Calculated properties

According to TASK, substitutional W on an Zn site with added H near the amorphous Al2O3/amorphous InGaZn4O7 interface (a-InGaZn4O7 side of interface 1, d = 2.7 Å) (remark: one site in one model; one charge is only metastable; includes a wider rearrangement of the stack; an unsure charge correction; not checked against measurements) has a thermodynamic charge-state transition energy (+5/+4) measured from the valence band top of amorphous InGaZn4O7 of 3.48 eV.